Computed values

## CsPrHgSe3 (No. 63)
r²SCAN+rVV10 results
average on-site IFC (Cs): 26 N/m
average on-site IFC (Pr): 100 N/m
average on-site IFC (Hg): 78 N/m
average on-site IFC (Se): 86 N/m

## K2CuNbS4 (No. 70)
r²SCAN+rVV10 results
dNN(Nb–S): 2.29 Å
dNN(Cu–S): 2.32 Å
dNN(K–S): 3.36 Å

## huntite-type dysprosium aluminum borate, conduction electrons
hybrid DFT (HSE06) results
300 K Seebeck coefficient when doped to 1e+18 carriers per cubic centimeter: -679 μV K⁻¹
300 K Seebeck coefficient when doped to 1e+19 carriers per cubic centimeter: -481 μV K⁻¹
300 K Seebeck coefficient when doped to 1e+20 carriers per cubic centimeter: -286 μV K⁻¹
300 K Seebeck coefficient when doped to 1e+21 carriers per cubic centimeter: -109 μV K⁻¹

## hexagonal GST-147 (No. 164)
r²SCAN+rVV10 and r²SCAN results
mean ε∞: 41.82

## Ge2Sb2Se5 (No. 164), conduction electrons
HSE06 + SOC results
600 K Seebeck coefficient when doped to 1e+18 carriers per cubic centimeter: -12 μV K⁻¹
600 K Seebeck coefficient when doped to 1e+19 carriers per cubic centimeter: -20 μV K⁻¹
600 K Seebeck coefficient when doped to 1e+20 carriers per cubic centimeter: -84 μV K⁻¹
600 K Seebeck coefficient when doped to 1e+21 carriers per cubic centimeter: -56 μV K⁻¹

## double perovskite bismuth nickel manganese oxide (No. 14)
r²SCAN+U and HSE06 results
static relative permittivity: 89.0

## CdZnGe2As4 (No. 82), at 600 K
DFT (r2SCAN) results
100 × F_cubic/F_harmonic at classical thermal displacements: 24
percentage share of four-phonon interactions in the scattering of heat-conducting phonons: 18
Wigner coherence term as a percentage of total κL: 3

## Mg2FeO4 (No. 65), at 300 K
r²SCAN+U results
median group velocity vg of the heat carriers in the direction of maximum thermal conductivity: 3.9 km s⁻¹
median phonon scattering time for heat-carrying modes in the direction of best heat conduction: 4.6 ps